Simulation summary

Cd7Ge (space group P4/mmm)
functional: r²SCAN
atomic volume: 21.6 Å³/atom

ZrSnTe4 (space group P-3m1)
functional: DFT-LDA
atomic volume: 28.8 Å³/atom